Calculated properties

baddeleyite (ZrO2), v_O-Sr_Zr associate, charge +1, spin 1/2, on the O site with 3 Zr at a mean 2.09 Å, about C1 symmetry, nucleus: Zr with 7 O at 2.02 to 2.38 Å, 2.34 Å from the atom with the most spin | r2SCAN on HSE06 geometries (remark: this charge is never the stable one) | e²qQ/h (⁹¹Zr): -35.2 MHz | Voronoi atomic spin population ρ: -0.010 electrons
HfZrO4 [Pc], H_i-Al_Zr associate, polar orthorhombic phase, Hf and Zr in alternate (001) planes, charge -1, spin 1/2, about C1 symmetry, nucleus: Zr with 7 O at 2.06 to 2.28 Å, 3.47 Å from the atom with the most spin | PBEsol on HSE06 geometries (remark: not checked against measurements; this charge is never the stable one) | e²qQ/h (⁹¹Zr): -18.1 MHz